Calculated properties

- isolated Ag adatom on Cu(111), no chemical reaction with the support: RPBE (remark: the same calculation in r2SCAN+rVV10 missed its lab check) binding energy relative to the free atom (positive = bound) 1.85 eV